Zn2SrO3 in Immm, No. 71 | PBEsol+D3 | average volume per atom: 12.0 A^3/atom
marcasite-type RuAs2 in Pnnm, +3% uniaxial strain along [001], other dimensions held | HSE | computed direct gap Eg,dir: 1.452 eV
Na2KSb in Fm-3m, No. 225, (001)-plane biaxial strain: -0.8% | PET-MAD-S 1.6 (machine-learned potential) | mean κ_lat (T = 300 K): 1.631 W m-1 K-1 | lattice thermal conductivity perpendicular to the c axis at 300 K: 1.653 W m-1 K-1 | c-axis phonon thermal conductivity κph at T = 300 K: 1.588 W m-1 K-1 | average lattice thermal conductivity of the isotopically pure crystal at 300 K: 1.634 W m-1 K-1
Cd2Sn2As2BiSb in C2, No. 5, +1.2% axial strain in the [100] direction | HSE | E_strain: 0.743 meV/atom | σ_uniaxial (tensile > 0): 0.600 GPa
Zn2Cu2CaBa in P-3m1, No. 164 | PET-MAD-S 1.6 (machine-learned potential) | elastic constant C44: 17.54 GPa | Poisson's ratio (Hill): 0.364 | aggregate compressional wave velocity VP: 3.492 km s⁻¹ | S-wave velocity of the polycrystalline material: 1.617 km s⁻¹ | θD from the mean sound velocity: 190.1 K
Sn2In2IBr5 in Cm, No. 8 | r²SCAN | average electron effective mass: 0.47 m₀
CuPt5Zn2 in I4/mmm, No. 139, using the Mg2Pt5Cu cell parameters | HSE | computed bandgap: 0.00 eV
V2N in Pnnm, No. 58 | BLYP | computed bandgap: 0.00 eV